When intermetallic ReFe₂In in Fm3̄m, #225 (on the lattice of MnFe2In) is calculated with PBEsol+SOC, the net magnetization is 0.48 μ_B/atom.
We ran DFT-r2SCAN on intermetallic PtZn₂ in I4/mmm, #139 (on the lattice of PtAu2) (remark: doubtful) and found that its mean carrier speed at the Fermi energy is 8.677 10⁵ m/s.
We ran DFT-r2SCAN on NaPVO4 in I-4 and found that its highest spin moment of any atom is 2.304 μ_B.
When zinc tantalate (ZnTa₂O₆) in C2, #5 is calculated with HLE16 (remark: doubtful), the effective mass of electrons is 1.47 m_e.
We ran DFT-HSE06 on La₂OSeF₂ in R3̄m, #166 and found that its E_form is -3.63 eV atom⁻¹.
We ran DFT-HSE06 on YRuSi (yttrium ruthenium silicide) in P4/nmm, #129 and found that its c33 is 139.2 GPa, its c44 is 52.80 GPa, its Poisson's ratio (Hill) is 0.241, its vL (polycrystal) is 5.674 km s⁻¹, its vt (polycrystal) is 3.316 km s⁻¹ and its Debye characteristic temperature from elastic data is 409.7 K.
We ran PET-MAD-S 1.6 (machine-learned potential) on K₂InI₅ (potassium indium iodide) in C2, #5 and found that its volume per atom is 49.5 Å^3/atom.
When K4Pd2S3O3 in Cm is calculated with DFT-PBEsol (remark: doubtful), the average high-frequency dielectric constant is 8.764 and the n∞ (orientational average) is 2.960.